Computed values

Within LAK on r2SCAN geometries, an H atom (neighbours In at 1.85 Å (which has 4 O), In at 1.90 Å (4 O); nearest O at 2.59 and 2.60 Å) at interstitial H (charge -1; as H on metal; nearest metals In at 1.8 Å, In at 1.9 Å, Ga at 3.1 Å, Ga at 3.2 Å and Zn at 3.4 Å) in non-crystalline InGaZnO4 (remark: such values missed their lab check, which had only other elements; a learned potential made the glass; usually not the lowest form at this charge; includes a lasting rearrangement of the glass) is found to have a C_Q(²H) of 0.064 MHz and an EFG asymmetry parameter η of 0.32.